Simulation summary

## NpS2 (P4/nmm), As substituting for S (8-fold site), 1 in 16
PBEsol results
lattice constant a: 3.851 Å
lattice constant c: 7.539 Å
mean distance from the doped site to its 8 nearest neighbours: 2.709 Å
change in volume per atom: 0.831 %

## MnRuBi2P2 (Pm, monoclinic)
HSE06 results
remark: doubtful: it includes the strain energy of another functional's geometry
formation energy: -0.1 eV per atom

## Pb4CdSTe4 (C2/m, monoclinic), neutral Te-site vacancy (VTe) (next to 3 Cd and 3 Pb), 30 atoms per supercell
revPBE0 results
theoretical gap between filled and empty levels: 0.827 eV

## zirconium(IV) silicate (I4_1/amd, tetragonal)
mBJ results
theoretical widest gap near the Fermi level: 5.657 eV
theoretical gap between filled and empty levels: 5.657 eV
experiment: band gap 6.5 eV (body-centred tetragonal, approximate)

## Ti5IrGa2 (I4/mmm, tetragonal), neutral Ga-on-Ti antisite (GaTi) (next to 2 Ga, 4 Ir and 8 Ti), 32 atoms per supercell
PBEsol results
density of states within about 0.4 eV of the Fermi level: 0.853 states/eV per atom

## rock salt columbium carbide (Fm-3m, cubic), N at the C position (NC), substitution level 1/27
PBEsol results
density of states within about 0.4 eV of the Fermi level: 0.365 states/eV per atom

## Y2Rh2In(010) surface (Immm, orthorhombic), film thickness 11.6 Å
WC results
work function: 3.4 eV

## ScAg2GaS4 (I-4), Zn substituting for Ga, 1 in 5
MACE-MPA-0 (machine-learned potential) results
substitution energy: 0.5 eV

## Hf5MnSb2 (C2/c), neutral Mn-on-Sb antisite, 32-atom cell
r2SCAN results
density of states within about 0.4 eV of the Fermi level: 0.747 states/eV per atom
spin polarisation near the Fermi level: 14.60 %
largest spin moment on one atom: 3.488 μB

## Ta3W2Mo2(010) surface (P-1, triclinic), film thickness 17.9 Å
PBEsol results
theoretical band gap: 0.0 eV

## Sn4Si3Ge (P3m1, trigonal)
AM05 results
remark: doubtful: it includes the strain energy of another functional's geometry
energy of mixing from SnGe and SnSi in the P63/mmc structure: 3.868 meV/atom

## CaF2 (Fm-3m), Bi substituting for Ca, 1 in 8
LDA results
net spin moment of the cell: 1 μB
largest spin moment on one atom: 0.309 μB